Relaxed structures from a DFT study of Rh on Zn's site in MgZnO2 (Pmc21)

They can include metastable forms and reference structures, such as a clean host or a free molecule. Learned potentials proposed many of the starting structures, and made any amorphous part.

A periodic cell (Mg16O32RhZn15, charge +1, atomic moments summing to 1.9 μB), relaxed in r2SCAN with forces of up to 0.10 eV/Å left:
64
Lattice="-6.5291 5.614 5.1527 -6.5291 5.614 -5.1527 -6.5291 -5.614 5.1527" pbc="T T T"
Mg -6.548 4.567 -2.621
Mg -9.794 4.671 -2.554
O -8.183 3.733 -1.988
O -4.898 3.756 -1.978
O -9.817 6.538 -1.96
Mg -6.525 0.954 -0.012
Mg -3.272 0.954 -0.011
Zn -8.15 3.748 -0.009
Zn -4.898 3.745 0.012
Mg -13.053 6.59 0.005
Mg -9.802 6.589 0.006
Zn -11.428 9.344 -0.021
Mg -13.081 0.941 0.113
Mg -9.774 0.941 0.113
Zn -11.427 3.767 0.087
O -8.138 1.876 0.577
O -4.898 1.859 0.577
O -13.076 4.708 0.575
O -9.779 4.707 0.575
O -6.526 4.705 0.625
O -11.427 7.481 0.606
O -13.064 10.276 0.58
O -11.428 1.863 0.742
Mg -9.779 -1.045 2.532
Zn -14.788 1.911 2.544
Zn -8.071 1.912 2.544
Mg -13.104 4.706 2.534
Mg -9.75 4.706 2.533
Mg -6.533 -0.942 2.599
Zn -4.899 1.869 2.562
Mg -16.332 4.666 2.599
Mg -6.522 4.667 2.599
Zn -14.702 7.48 2.585
Zn -11.426 7.48 2.587
Rh -11.429 1.858 2.866
O -13.212 0.833 3.088
O -9.646 0.834 3.089
O -11.427 3.896 3.106
O -8.144 -1.88 3.164
O -4.899 -1.867 3.193
O -6.511 0.925 3.192
O -4.898 3.748 3.153
O -14.688 3.764 3.165
O -8.166 3.764 3.165
O -16.339 6.539 3.243
O -13.071 6.548 3.174
O -9.782 6.548 3.175
O -11.428 1.858 5.004
Zn -8.175 -1.866 5.143
Mg -13.134 0.903 5.077
Mg -9.722 0.903 5.077
Zn -11.428 3.833 5.142
Zn -14.673 3.737 5.152
Zn -8.182 3.736 5.152
O -8.188 -3.738 5.73
O -14.678 1.857 5.75
O -16.321 4.661 5.732
O -9.798 -0.91 5.777
O -8.177 1.857 5.75
O -13.055 4.697 5.777
O -9.799 4.697 5.776
Zn -14.68 1.867 7.736
Zn -11.427 1.874 8.083
O -13.044 0.925 8.395

A periodic cell (Mg16O32RhZn15, charge -1, atomic moments summing to 2 μB), relaxed in r2SCAN with forces of up to 0.19 eV/Å left:
64
Lattice="-6.5291 5.614 5.1527 -6.5291 5.614 -5.1527 -6.5291 -5.614 5.1527" pbc="T T T"
Mg -6.507 4.704 -2.583
O -4.9 3.72 -1.997
O -8.159 3.795 -1.996
O -9.813 6.545 -1.982
Mg -6.54 0.937 -0.009
Mg -3.295 0.937 -0.041
Mg -13.097 0.973 0.039
Zn -4.901 3.749 -0.006
Zn -11.464 3.795 0.013
Zn -8.166 3.77 -0.013
Mg -9.793 6.58 -0.015
Zn -11.442 9.366 -0.002
Mg -9.844 0.998 0.053
O -11.497 1.932 0.468
O -8.153 1.879 0.559
O -4.912 1.859 0.557
O -13.125 4.745 0.56
O -9.796 4.717 0.583
O -6.526 4.723 0.583
O -11.433 7.479 0.574
O -13.064 10.312 0.598
Mg -9.767 -1.058 2.547
Zn -8.137 1.899 2.55
Zn -4.884 1.877 2.546
Mg -13.128 4.678 2.529
Mg -6.547 -0.946 2.589
Mg -3.273 -0.935 2.559
Zn -14.717 1.896 2.552
Mg -9.836 4.605 2.553
Mg -16.355 4.676 2.639
Mg -6.532 4.674 2.558
Zn -11.455 7.447 2.564
Zn -14.709 7.522 2.626
Rh -10.984 1.679 2.678
O -8.137 -1.953 3.143
O -13.155 0.942 3.144
O -11.52 3.868 3.145
O -9.814 6.502 3.144
O -4.9 -1.822 3.162
O -6.494 0.942 3.152
O -4.925 3.75 3.166
O -14.73 3.77 3.17
O -8.155 3.774 3.159
O -13.093 6.54 3.178
O -16.338 6.555 3.208
O -9.375 0.629 3.407
Zn -8.207 -1.863 5.127
Mg -13.036 0.988 5.09
Mg -6.555 0.994 5.118
Zn -14.678 3.744 5.148
Zn -11.452 3.721 5.092
Zn -8.171 3.76 5.15
Mg -9.762 0.933 5.291
O -8.225 -3.745 5.713
O -14.685 1.857 5.727
O -16.324 4.692 5.73
O -9.816 4.69 5.738
O -9.821 -0.95 5.833
O -11.42 1.863 5.793
O -8.146 1.904 5.796
O -13.07 4.696 5.773
Zn -14.684 1.795 7.714
Zn -11.457 1.898 7.787
O -13.062 0.897 8.361

A periodic cell (Mg16O32RhZn15, charge -3), relaxed in r2SCAN with forces of up to 0.30 eV/Å left:
64
Lattice="-6.5291 5.614 5.1527 -6.5291 5.614 -5.1527 -6.5291 -5.614 5.1527" pbc="T T T"
Mg -6.564 4.612 -2.559
Mg -9.825 4.692 -2.545
O -4.941 3.638 -2.016
O -8.219 3.733 -1.976
O -9.872 6.576 -1.984
Mg -6.523 0.894 -0.018
Mg -3.286 0.926 -0.042
Zn -8.16 3.732 0.013
Zn -4.891 3.752 -0.032
Mg -9.796 6.588 -0.027
Zn -11.487 9.347 -0.027
Mg -13.085 0.931 0.131
Mg -9.804 0.942 0.135
Zn -11.432 3.744 0.137
O -11.449 1.857 0.419
O -4.908 1.855 0.536
O -13.147 4.732 0.522
O -8.114 1.842 0.563
O -9.76 4.745 0.574
O -6.509 4.704 0.563
O -11.463 7.447 0.553
O -13.098 10.246 0.631
Mg -9.809 -1.176 2.501
Zn -4.961 1.874 2.528
Mg -13.214 4.735 2.478
Mg -6.438 4.747 2.525
Mg -6.553 -0.945 2.579
Zn -14.71 1.865 2.566
Zn -8.329 1.968 2.592
Mg -9.75 4.6 2.562
Zn -11.467 7.362 2.55
Zn -14.779 7.492 2.581
Rh -10.79 2.244 2.998
O -8.138 -1.97 3.12
O -6.588 0.96 3.12
O -4.891 3.746 3.143
O -14.748 3.754 3.146
O -11.561 4.204 3.092
O -9.779 6.529 3.142
O -4.919 -1.774 3.247
O -9.591 0.514 3.224
O -13.272 0.798 3.174
O -7.999 3.893 3.155
O -13.146 6.568 3.171
O -16.31 6.5 3.29
Zn -11.337 3.574 5.041
Zn -8.228 -1.87 5.095
Mg -13.009 0.982 5.067
Mg -9.879 1.001 5.109
Mg -6.593 0.977 5.078
Zn -14.632 3.726 5.128
Zn -8.252 3.717 5.093
O -8.226 -3.739 5.724
O -14.681 1.845 5.718
O -16.329 4.605 5.704
O -9.821 -0.916 5.787
O -8.193 1.845 5.763
O -13.017 4.645 5.759
O -9.811 4.723 5.804
O -11.491 1.76 6.025
Mg -9.821 -0.925 7.747
Zn -14.631 1.774 7.703
Zn -11.436 1.913 7.971
O -13.074 0.9 8.453

A periodic cell (Mg16O32RhZn15, charge -2, atomic moments summing to 1.1 μB), relaxed in r2SCAN with forces of up to 0.30 eV/Å left:
64
Lattice="-6.5291 5.614 5.1527 -6.5291 5.614 -5.1527 -6.5291 -5.614 5.1527" pbc="T T T"
Mg -6.555 4.625 -2.562
O -8.208 3.737 -1.987
O -4.925 3.672 -2.006
O -9.86 6.564 -1.993
Mg -6.53 0.91 -0.021
Mg -3.291 0.922 -0.033
Zn -8.163 3.74 -0.002
Zn -4.899 3.744 -0.018
Mg -9.804 6.587 -0.033
Zn -11.466 9.35 -0.015
Mg -13.09 0.932 0.092
Mg -9.804 0.947 0.064
Zn -11.43 3.748 0.072
O -11.451 1.859 0.35
O -4.912 1.85 0.548
O -13.121 4.726 0.548
O -8.133 1.849 0.559
O -9.771 4.737 0.571
O -6.52 4.692 0.584
O -11.461 7.454 0.56
O -13.084 10.258 0.626
Mg -9.802 -1.113 2.529
Zn -4.95 1.87 2.539
Mg -9.745 4.632 2.545
Mg -13.17 4.721 2.506
Mg -6.47 4.71 2.546
Mg -6.551 -0.942 2.574
Mg -3.289 -0.93 2.587
Zn -14.701 1.858 2.569
Zn -8.271 1.947 2.564
Zn -11.452 7.401 2.555
Zn -14.759 7.493 2.577
Rh -10.858 2.198 2.959
O -8.145 -1.933 3.137
O -6.58 0.953 3.132
O -11.516 4.119 3.145
O -4.916 -1.787 3.203
O -13.253 0.806 3.196
O -4.896 3.743 3.154
O -14.725 3.751 3.15
O -8.049 3.84 3.166
O -16.308 6.494 3.233
O -9.787 6.529 3.15
O -13.122 6.564 3.165
O -9.606 0.612 3.255
Zn -8.2 -1.882 5.117
Mg -13.041 0.967 5.1
Mg -6.585 0.973 5.095
Zn -11.394 3.597 5.115
Zn -14.66 3.731 5.134
Zn -8.212 3.726 5.124
Mg -9.876 0.973 5.177
O -8.222 -3.753 5.727
O -14.7 1.854 5.726
O -16.33 4.64 5.726
O -9.814 -0.935 5.782
O -8.198 1.851 5.751
O -13.04 4.66 5.755
O -9.815 4.691 5.774
O -11.497 1.781 5.99
Mg -9.813 -0.953 7.741
Zn -14.657 1.81 7.71
Zn -11.454 1.891 7.952
O -13.102 0.888 8.417

A periodic cell (Mg16O32RhZn15, atomic moments summing to 2.8 μB), relaxed in r2SCAN with forces of up to 0.12 eV/Å left:
64
Lattice="-6.5291 5.614 5.1527 -6.5291 5.614 -5.1527 -6.5291 -5.614 5.1527" pbc="T T T"
Mg -6.554 4.62 -2.584
Mg -9.795 4.666 -2.574
O -8.183 3.735 -1.983
O -4.898 3.762 -1.992
O -9.813 6.534 -1.97
Mg -9.783 0.948 -0.027
Mg -6.53 0.958 -0.003
Mg -3.267 0.959 -0.003
Zn -8.167 3.747 0
Zn -4.898 3.746 -0.001
Zn -11.428 3.765 -0.023
Mg -9.799 6.578 -0.003
Zn -11.428 9.361 0.002
O -11.428 1.868 0.445
O -8.164 1.862 0.584
O -4.899 1.863 0.581
O -13.059 4.706 0.597
O -9.797 4.705 0.597
O -6.531 4.68 0.616
O -11.427 7.482 0.594
O -13.06 10.312 0.6
Mg -9.771 -0.994 2.569
Mg -6.531 -0.948 2.579
Rh -11.425 1.838 2.627
Zn -14.73 1.88 2.568
Zn -8.126 1.88 2.568
Zn -4.898 1.867 2.57
Mg -6.527 4.646 2.581
Mg -13.079 4.694 2.567
Mg -9.777 4.694 2.566
Zn -14.698 7.481 2.578
Zn -11.427 7.486 2.581
O -4.898 -1.861 3.136
O -8.142 -1.879 3.169
O -13.21 0.836 3.232
O -9.645 0.836 3.235
O -6.512 0.921 3.182
O -4.899 3.744 3.169
O -14.688 3.756 3.163
O -8.167 3.756 3.163
O -11.428 3.898 3.203
O -16.324 6.52 3.153
O -13.065 6.555 3.182
O -9.789 6.555 3.182
Mg -6.544 -4.665 5.127
Mg -6.527 0.965 5.148
Zn -8.159 -1.867 5.152
Mg -13.083 0.941 5.186
Mg -9.772 0.94 5.189
Zn -14.687 3.748 5.153
Zn -8.168 3.748 5.152
Zn -11.428 3.764 5.176
O -8.163 -3.751 5.736
O -14.704 1.872 5.747
O -11.428 1.858 5.713
O -8.151 1.872 5.748
O -9.794 -0.935 5.769
O -16.324 4.698 5.752
O -13.069 4.706 5.764
O -9.786 4.706 5.763
Mg -9.8 -0.969 7.734
Zn -14.685 1.867 7.73
Zn -11.428 1.866 7.725
O -13.059 0.906 8.307

A periodic cell (Mg16O32RhZn15, charge +2, atomic moments summing to 0.9 μB), relaxed in r2SCAN with forces of up to 0.19 eV/Å left:
64
Lattice="-6.5291 5.614 5.1527 -6.5291 5.614 -5.1527 -6.5291 -5.614 5.1527" pbc="T T T"
Mg -6.529 4.599 -2.608
Mg -9.794 4.664 -2.558
O -8.162 3.771 -1.979
O -4.903 3.763 -1.965
O -9.786 6.531 -1.952
Mg -6.515 0.948 -0.001
Mg -3.272 0.951 -0.001
Zn -8.155 3.748 0.002
Zn -4.904 3.74 0.028
Mg -13.037 6.583 0.015
Mg -9.793 6.579 0.023
Zn -11.443 9.341 -0.012
Mg -13.061 0.948 0.103
Mg -9.757 0.929 0.085
Zn -11.43 3.764 0.081
O -8.136 1.868 0.586
O -4.894 1.856 0.597
O -13.079 4.694 0.572
O -9.791 4.693 0.598
O -6.532 4.717 0.617
O -11.417 7.479 0.612
O -13.068 10.296 0.602
O -11.389 1.851 0.8
Mg -9.778 -1.096 2.517
Zn -14.805 1.937 2.537
Zn -8.037 1.9 2.534
Mg -13.164 4.707 2.52
Mg -9.783 4.686 2.547
Mg -6.538 -0.962 2.612
Zn -4.891 1.866 2.577
Mg -16.359 4.663 2.616
Mg -6.548 4.657 2.599
Zn -14.674 7.506 2.597
Zn -11.437 7.483 2.588
Rh -11.35 1.84 2.902
O -9.692 0.812 3.106
O -13.077 0.985 3.087
O -11.521 3.763 3.089
O -8.151 -1.898 3.173
O -4.894 -1.876 3.198
O -6.515 0.91 3.199
O -8.2 3.736 3.167
O -4.925 3.742 3.164
O -14.716 3.761 3.178
O -13.063 6.529 3.185
O -9.807 6.52 3.185
O -16.324 6.55 3.225
O -11.372 1.851 5.015
Zn -8.183 -1.882 5.148
Mg -13.104 0.932 5.138
Mg -9.683 0.878 5.147
Zn -14.683 3.735 5.158
Zn -8.171 3.741 5.16
Zn -11.443 3.825 5.195
O -8.173 -3.757 5.742
O -16.328 4.662 5.731
O -9.797 -0.933 5.796
O -14.671 1.857 5.762
O -8.15 1.863 5.762
O -13.061 4.688 5.787
O -9.81 4.684 5.766
Zn -14.697 1.845 7.752
Zn -11.423 1.866 8.079
O -13.041 0.92 8.391

A periodic cell (Mg16O32RhZn15, charge +2, atomic moments summing to 2.9 μB), relaxed in r2SCAN with forces of up to 0.14 eV/Å left:
64
Lattice="-6.5291 5.614 5.1527 -6.5291 5.614 -5.1527 -6.5291 -5.614 5.1527" pbc="T T T"
Mg -6.547 4.559 -2.609
Mg -9.792 4.664 -2.545
O -8.178 3.735 -1.976
O -4.901 3.763 -1.96
O -9.809 6.528 -1.944
Mg -6.52 0.949 -0.001
Mg -3.274 0.953 0.003
Zn -8.15 3.743 0.001
Zn -4.904 3.736 0.029
Mg -13.043 6.583 0.02
Mg -9.8 6.585 0.024
Zn -11.432 9.331 -0.012
Mg -13.093 0.925 0.117
Mg -9.754 0.924 0.094
Zn -11.421 3.788 0.098
O -8.142 1.866 0.591
O -4.899 1.855 0.597
O -13.073 4.694 0.586
O -9.776 4.698 0.595
O -6.528 4.707 0.631
O -11.423 7.476 0.624
O -13.061 10.276 0.598
O -11.421 1.849 0.846
Mg -9.779 -1.082 2.533
Zn -14.817 1.919 2.542
Zn -8.014 1.926 2.541
Mg -13.119 4.702 2.54
Mg -9.75 4.704 2.548
Mg -6.528 -0.954 2.608
Zn -4.893 1.869 2.578
Mg -16.338 4.659 2.605
Mg -6.524 4.666 2.607
Zn -14.693 7.481 2.591
Zn -11.429 7.478 2.603
Rh -11.384 1.802 2.873
O -13.174 0.88 3.073
O -9.671 0.861 3.065
O -11.44 3.832 3.093
O -8.143 -1.88 3.175
O -4.895 -1.875 3.218
O -6.508 0.911 3.206
O -4.903 3.746 3.165
O -14.694 3.758 3.174
O -8.17 3.756 3.174
O -16.343 6.54 3.239
O -13.07 6.537 3.186
O -9.786 6.54 3.189
O -11.422 1.847 4.923
Mg -13.15 0.893 5.094
Mg -9.701 0.891 5.117
Zn -11.426 3.853 5.149
Zn -8.175 -1.873 5.151
Zn -14.679 3.737 5.157
Zn -8.174 3.74 5.16
O -8.183 -3.744 5.74
O -16.325 4.664 5.744
O -9.8 -0.913 5.779
O -14.673 1.859 5.762
O -8.172 1.857 5.753
O -13.049 4.683 5.781
O -9.803 4.685 5.78
Zn -14.684 1.862 7.752
Zn -11.429 1.874 8.088
O -13.039 0.926 8.409

A periodic cell (Mg16O32RhZn15, charge -1, atomic moments summing to 2 μB), relaxed in r2SCAN with forces of up to 0.18 eV/Å left:
64
Lattice="-6.5291 5.614 5.1527 -6.5291 5.614 -5.1527 -6.5291 -5.614 5.1527" pbc="T T T"
Mg -6.554 4.626 -2.569
Mg -9.809 4.683 -2.563
O -8.202 3.73 -1.99
O -4.92 3.694 -1.991
O -9.861 6.553 -1.978
Mg -6.538 0.938 -0.012
Mg -3.282 0.93 -0.025
Mg -9.799 0.961 0.014
Zn -4.909 3.738 -0.002
Zn -11.43 3.761 -0.002
Zn -8.162 3.752 -0.006
Mg -9.799 6.588 -0.016
Zn -11.449 9.349 -0.001
Mg -13.072 0.948 0.069
O -11.435 1.882 0.482
O -4.909 1.847 0.559
O -8.148 1.863 0.552
O -13.091 4.712 0.565
O -9.791 4.723 0.568
O -6.526 4.697 0.614
O -11.446 7.465 0.585
O -13.066 10.286 0.615
Mg -9.793 -1.087 2.548
Mg -9.785 4.615 2.545
Mg -13.139 4.697 2.532
Mg -6.568 -0.932 2.599
Zn -14.719 1.86 2.57
Zn -8.244 1.927 2.55
Zn -4.942 1.87 2.55
Mg -16.349 4.647 2.606
Mg -6.508 4.682 2.581
Zn -11.442 7.42 2.575
Zn -14.729 7.485 2.588
Rh -11.029 2.034 2.691
O -8.151 -1.934 3.16
O -4.92 -1.834 3.15
O -13.275 0.802 3.201
O -6.567 0.952 3.157
O -4.91 3.741 3.17
O -14.72 3.753 3.166
O -8.115 3.804 3.188
O -11.502 4.018 3.225
O -16.347 6.519 3.185
O -13.104 6.544 3.173
O -9.788 6.509 3.158
O -9.573 0.656 3.288
Zn -8.187 -1.888 5.139
Mg -13.068 0.954 5.098
Mg -6.56 0.975 5.119
Mg -9.798 0.91 5.204
Zn -14.686 3.74 5.151
Zn -11.452 3.742 5.175
Zn -8.178 3.742 5.158
O -8.201 -3.761 5.726
O -14.695 1.864 5.748
O -16.336 4.68 5.74
O -9.809 -0.96 5.801
O -11.438 1.85 5.766
O -8.18 1.862 5.758
O -13.085 4.7 5.786
O -9.806 4.689 5.773
Zn -14.667 1.81 7.732
Zn -11.45 1.885 7.768
O -13.048 0.908 8.384

A periodic cell (Mg16O32RhZn15, charge -1, atomic moments summing to 1.9 μB), relaxed in r2SCAN with forces of up to 0.18 eV/Å left:
64
Lattice="-6.5291 5.614 5.1527 -6.5291 5.614 -5.1527 -6.5291 -5.614 5.1527" pbc="T T T"
Mg -6.527 4.577 -2.603
Mg -9.792 4.678 -2.539
O -8.181 3.729 -1.989
O -4.899 3.685 -1.994
O -9.792 6.56 -1.983
Mg -13.065 0.917 0.048
Mg -9.787 0.914 0.044
Mg -6.537 0.943 -0.018
Mg -3.261 0.945 -0.018
Zn -11.426 3.697 0.05
Zn -8.155 3.736 -0.005
Zn -4.899 3.737 -0.009
Mg -9.78 6.584 -0.021
Zn -11.433 9.334 -0.019
O -11.425 1.807 0.48
O -4.9 1.845 0.561
O -8.155 1.857 0.578
O -13.072 4.711 0.571
O -9.783 4.714 0.572
O -6.522 4.688 0.607
O -11.429 7.451 0.582
O -13.071 10.247 0.582
Mg -9.798 -1.045 2.544
Mg -13.125 4.731 2.537
Mg -9.737 4.729 2.539
Mg -6.536 -0.936 2.613
Zn -14.627 1.853 2.567
Zn -8.233 1.858 2.57
Zn -4.9 1.856 2.553
Mg -6.52 4.649 2.574
Zn -11.429 7.417 2.579
Zn -14.763 7.484 2.555
Rh -11.405 2.284 2.753
O -4.899 3.734 3.149
O -14.698 3.751 3.15
O -8.145 -1.89 3.162
O -4.899 -1.848 3.179
O -13.129 0.773 3.156
O -9.721 0.759 3.157
O -6.536 0.946 3.169
O -8.156 3.755 3.151
O -16.332 6.498 3.209
O -13.123 6.588 3.162
O -9.733 6.588 3.162
O -11.434 4.271 3.319
Zn -8.172 -1.879 5.145
Mg -13.025 0.94 5.092
Mg -9.829 0.937 5.094
Mg -6.547 0.968 5.131
Zn -14.661 3.727 5.136
Zn -8.195 3.728 5.138
Zn -11.428 3.762 5.231
O -8.171 -3.756 5.729
O -14.657 1.844 5.716
O -8.198 1.844 5.717
O -16.317 4.63 5.73
O -9.803 -0.929 5.761
O -11.427 1.86 5.796
O -13.084 4.707 5.802
O -9.773 4.709 5.801
Mg -9.806 -0.968 7.728
Zn -14.619 1.865 7.706
Zn -11.427 1.864 7.792
O -13.05 0.885 8.364

A periodic cell (Mg40O80RhZn39, charge +1, atomic moments summing to 1.9 μB), relaxed in r2SCAN:
160
Lattice="13.0582 0 0 6.5291 5.614 -10.3053 6.5291 11.228 5.1527" pbc="T T T"
Mg 6.511 4.565 -7.751
Mg 9.84 10.32 -7.75
Mg 19.542 10.32 -7.751
Mg 9.811 4.565 -7.75
Mg 13.063 4.644 -7.7
Mg 16.319 4.644 -7.701
Zn 11.511 7.506 -7.743
Zn 14.686 7.477 -7.711
Zn 17.862 7.508 -7.742
Mg 13.067 10.27 -7.709
Mg 16.313 10.273 -7.709
Rh 8.16 7.464 -7.396
O 6.381 6.442 -7.177
O 9.938 6.441 -7.176
O 21.22 9.505 -7.176
O 13.074 6.515 -7.09
O 16.3 6.516 -7.091
O 11.426 9.368 -7.128
O 14.69 9.36 -7.122
O 17.954 9.369 -7.128
O 13.063 12.147 -7.128
O 16.314 12.15 -7.129
O 19.578 12.166 -7.108
O 22.862 12.166 -7.107
O 8.159 7.477 -5.253
Mg 6.454 6.519 -5.192
Mg 9.864 6.518 -5.19
Zn 14.691 14.947 -5.164
Zn 4.883 3.727 -5.117
Zn 8.157 3.731 -5.138
Zn 11.435 3.726 -5.116
Zn 14.688 3.737 -5.117
Mg 13.068 6.56 -5.119
Mg 16.309 6.56 -5.12
Zn 11.426 9.358 -5.139
Zn 14.687 9.361 -5.133
Zn 17.947 9.361 -5.14
Zn 8.157 9.455 -5.148
Mg 13.061 12.182 -5.147
Mg 16.32 12.184 -5.147
Mg 19.584 12.195 -5.138
Mg 22.858 12.194 -5.137
Zn 17.968 14.965 -5.135
Zn 21.223 14.969 -5.125
Zn 24.473 14.966 -5.139
O 17.951 7.476 -4.552
O 13.065 15.898 -4.555
O 16.318 15.898 -4.554
O 6.529 4.689 -4.534
O 9.789 4.688 -4.535
O 13.059 4.691 -4.51
O 16.318 4.691 -4.511
O 11.425 7.475 -4.55
O 14.689 7.481 -4.543
O 9.797 10.314 -4.528
O 13.051 10.311 -4.534
O 16.324 10.312 -4.535
O 19.579 10.316 -4.527
O 11.432 13.084 -4.547
O 14.69 13.077 -4.549
O 17.95 13.083 -4.548
O 21.221 13.082 -4.543
O 19.589 15.921 -4.52
O 22.854 15.922 -4.521
Zn 8.161 1.865 -2.556
Mg 6.528 4.639 -2.57
Mg 9.793 4.641 -2.57
Zn 11.445 7.492 -2.566
Zn 14.688 7.49 -2.56
Zn 17.934 7.492 -2.568
Mg 9.805 10.28 -2.559
Mg 13.057 10.27 -2.557
Mg 16.323 10.27 -2.558
Mg 19.575 10.281 -2.558
Zn 11.425 13.073 -2.558
Zn 14.692 13.07 -2.56
Zn 17.962 13.074 -2.56
Zn 21.223 13.095 -2.554
Zn 4.884 1.859 -2.534
Zn 11.437 1.861 -2.534
Zn 14.689 1.867 -2.538
Mg 13.067 4.648 -2.536
Mg 16.313 4.647 -2.536
Zn 8.157 7.49 -2.213
O 4.898 3.752 -1.975
O 8.161 3.754 -1.973
O 11.422 3.754 -1.978
O 6.525 6.525 -1.97
O 9.793 6.527 -1.971
O 13.057 6.531 -1.962
O 16.321 6.531 -1.964
O 8.161 9.377 -1.983
O 11.422 9.362 -1.969
O 14.69 9.367 -1.973
O 17.959 9.362 -1.97
O 11.409 14.947 -1.956
O 17.972 14.948 -1.956
O 14.69 14.964 -1.975
O 21.22 14.968 -1.953
O 14.69 3.738 -1.912
O 9.79 12.136 -1.944
O 13.058 12.136 -1.947
O 16.327 12.137 -1.949
O 19.595 12.137 -1.945
Mg 6.537 0.944 0.008
Mg 9.789 0.945 0.008
Zn 4.906 3.742 0.005
Zn 8.167 3.736 0.015
Zn 11.422 3.744 0.002
Mg 6.501 6.546 0.038
Mg 9.823 6.548 0.037
Mg 13.066 6.58 0.006
Mg 16.317 6.581 0.005
Zn 11.43 9.365 0.025
Zn 14.694 9.36 0.017
Zn 17.957 9.365 0.025
Mg 9.795 12.189 0.025
Mg 13.058 12.18 0.027
Mg 16.325 12.181 0.026
Mg 19.589 12.189 0.024
Mg 3.256 0.955 0.099
Mg 13.067 0.956 0.101
Zn 14.694 3.738 0.078
Zn 8.165 9.402 0.067
O 8.162 7.473 0.536
O 4.913 1.864 0.594
O 8.163 1.855 0.607
O 11.411 1.867 0.594
O 3.281 4.706 0.598
O 6.535 4.686 0.625
O 9.794 4.688 0.625
O 13.047 4.705 0.597
O 11.433 7.478 0.601
O 14.692 7.477 0.607
O 17.95 7.478 0.601
O 9.802 10.321 0.642
O 13.062 10.306 0.622
O 16.324 10.307 0.622
O 19.585 10.321 0.641
O 11.425 13.078 0.627
O 14.692 13.085 0.608
O 17.959 13.078 0.627
O 21.221 13.082 0.63
O 1.633 1.871 0.825
Zn 4.903 7.502 2.593
Zn 8.157 7.483 2.566
Zn 11.419 7.502 2.594
Zn 14.691 7.492 2.597
Mg 6.527 10.296 2.624
Mg 9.798 10.295 2.625
Mg 13.064 10.271 2.593
Mg 16.319 10.272 2.592
O 8.162 9.358 3.151
O 11.429 9.376 3.182
O 14.692 9.37 3.19
O 17.954 9.376 3.179
O 13.058 12.142 3.193
O 16.322 12.142 3.194
O 9.779 12.159 3.268
O 19.6 12.159 3.269
